{"compound": "cubic diamond (C)", "method": "MACE-MPA-0 (machine-learned potential)", "remark": "doubtful: it includes the strain energy of another functional's geometry", "energy relative to the R-3m (form 1) structure [meV/atom]": 123.5}
{"compound": "6R-CaSi2", "space_group": "R-3m", "system": "starting from R-3m structure 2", "method": "PET-MAD-S 1.6 (machine-learned potential)", "energy relative to the R-3m (form 1) structure [meV/atom]": 3.18}